Compound & Symmetry & Case & Method & Remark & Result \\
\hline
Mg2In4AlZnSn4 & I222 & -1.5% biaxial strain in the (010) plane, other dimensions held & r2SCAN+D3(BJ)+SOC & doubtful & density of electronic states g(E) within roughly 0.4 eV on either side of the Fermi level 0.333 states/eV per atom \\
Fe$_{9}$Co$_{2}$Pt & P4/mmm, tetragonal & - & optPBE-vdW & - & density of electronic states g(E) within roughly 0.4 eV on either side of the Fermi level 0.796 states/eV per atom; spin polarisation in the vicinity of the Fermi level -24.12 %; largest single-site spin moment (m$_{max}$) 2.639 μB \\